Calculated properties

LiCa2NS [P4/mmm], gap: own, wavelength: 589, thickness: 500 by r2SCAN with independent particles and r2SCAN's gap -> variation of the optical absorption onset with polarisation 1.04 eV, linear absorption coefficient at a wavelength of 589 nm 1.61 per μm, photovoltaic efficiency limit for an absorber thickness of 500 nm 24.7 %, independent-particle electronic dielectric constant 5.46
Ba3MoO6 [Fm-3m], gap: HSE06, wavelength: 589, thickness: 500 by r2SCAN with independent particles and HSE06's gap -> variation of the optical absorption onset with polarisation 0.00 eV, linear absorption coefficient at a wavelength of 589 nm 0.00 per μm, independent-particle electronic dielectric constant 4.44, Abbe no. 17.4
Ag2Te3 [C2], gap: HSE06, wavelength: 2000, thickness: 500 by r2SCAN+rVV10 with independent particles and HSE06's gap -> variation of the optical absorption onset with polarisation 0.16 eV, linear absorption coefficient at a wavelength of 2000 nm 0.00 per μm, photovoltaic efficiency limit for an absorber thickness of 500 nm 23.4 %, independent-particle electronic dielectric constant 17.90
rhombohedral BaTiO3 [R3m], gap: G0W0, wavelength: 589, thickness: 500 by r2SCAN+rVV10 with independent particles and G0W0's gap -> variation of the optical absorption onset with polarisation 0.03 eV, linear absorption coefficient at a wavelength of 589 nm 0.00 per μm, independent-particle electronic dielectric constant 4.84, Abbe no. 24.9 [expt.: BaTiO3 (P4mm): electronic permittivity 5.76 (square of refractive index)]
Li3Al2Nb3O12 [R3], gap: HSE06, wavelength: 589, thickness: 500 by r2SCAN with independent particles and HSE06's gap -> variation of the optical absorption onset with polarisation 0.28 eV, linear absorption coefficient at a wavelength of 589 nm 0.00 per μm, independent-particle electronic dielectric constant 4.44, Abbe no. 26.4
LiCuO2 [P21/c], gap: HSE06, wavelength: 589, thickness: 500 by r2SCAN+rVV10 with independent particles and HSE06's gap -> variation of the optical absorption onset with polarisation 0.09 eV, linear absorption coefficient at a wavelength of 589 nm 0.00 per μm, photovoltaic efficiency limit for an absorber thickness of 500 nm 11.5 %, independent-particle electronic dielectric constant 8.59
BaSbS3 [P21/c], gap: G0W0, wavelength: 589, thickness: 500 by r2SCAN with independent particles and G0W0's gap -> variation of the optical absorption onset with polarisation 0.17 eV, linear absorption coefficient at a wavelength of 589 nm 0.00 per μm, independent-particle electronic dielectric constant 4.93, Abbe no. 13.7
NaSbSCl2 [Cmcm], gap: HSE06, wavelength: 589, thickness: 500 by r2SCAN with independent particles and HSE06's gap -> variation of the optical absorption onset with polarisation 0.40 eV, linear absorption coefficient at a wavelength of 589 nm 0.00 per μm, photovoltaic efficiency limit for an absorber thickness of 500 nm 2.4 %, independent-particle electronic dielectric constant 3.67, Abbe no. 15.1
(NH4)3Si4H8Cl3 [P2], gap: HSE06, wavelength: 589, thickness: 500 by r2SCAN+rVV10 with independent particles and HSE06's gap -> variation of the optical absorption onset with polarisation 1.75 eV, linear absorption coefficient at a wavelength of 589 nm 0.00 per μm, independent-particle electronic dielectric constant 3.35, Abbe no. 19.0
Li2TiS3 [C2/m] by r2SCAN+D4 with independent particles and HSE06's gap -> variation of the optical absorption onset with polarisation 0.11 eV
Li2Sr2MoN4 [P-1], gap: HSE06, wavelength: 589, thickness: 500 by PBEsol with independent particles and HSE06's gap -> variation of the optical absorption onset with polarisation 0.44 eV, linear absorption coefficient at a wavelength of 589 nm 0.00 per μm, photovoltaic efficiency limit for an absorber thickness of 500 nm 6.3 %, independent-particle electronic dielectric constant 4.94
shannonite (Pb2O(CO3)), gap: HSE06, wavelength: 589, thickness: 500 by r2SCAN+rVV10 with independent particles and HSE06's gap -> variation of the optical absorption onset with polarisation 0.26 eV, linear absorption coefficient at a wavelength of 589 nm 0.00 per μm, photovoltaic efficiency limit for an absorber thickness of 500 nm 0.0 %, independent-particle electronic dielectric constant 4.38, Abbe no. 23.4
NbS2Br2 [C2/m] by r2SCAN+D4 with independent particles and HSE06's gap -> variation of the optical absorption onset with polarisation 0.51 eV